DFT results

Crystal; Space group; Case; Functional; Remark; Isotropic ¹¹⁵In hyperfine coupling a [MHz]; Axial ¹¹⁵In hyperfine coupling b (A∥ = a + 2b) [MHz]
InGaZnO4; P2/m; F on O's site next to Li on Zn's site, Ga and Zn ordered in rows, charge +1, spin 1/2, on the O site with 3 In and 1 Zn at a mean 2.12 Å, about Cs symmetry, nucleus: In with 6 O at 2.14 to 2.24 Å, 4.58 Å from the atom with the most spin, mean of 2 alike; DD-PBE0 on HSE06 geometries; the isotropic part lacks core polarization; -15.7; 0.42
bixbyite In2O3; Ia-3, no. 206; zinc-vacancy pair (Zn_{In}–V_{In}), charge -1, spin 1/2, on the In site with 6 O at a mean 2.18 Å and the In site with 6 O at a mean 2.19 Å, about C1 symmetry, nucleus: In with 6 O at 2.14 to 2.35 Å, 3.21 Å from the atom with the most spin; HSE; the isotropic part lacks core polarization; -36.8; -0.65